With PBEsol on HSE06 geometries, we obtain for a magnesium–tin defect pair (Mg_In–Sn_In) in bixbyite In2O3 (charge +1, spin 1/2, on the In site with 6 O at a mean 2.18 Å and the In site with 6 O at a mean 2.19 Å, about C1 symmetry, nucleus: In with 6 O at 2.13 to 2.27 Å, 4.64 Å from the atom with the most spin) a C_Q(¹¹⁵In) of 84.6 MHz and a Voronoi atomic spin population ρ of 0.004 electrons.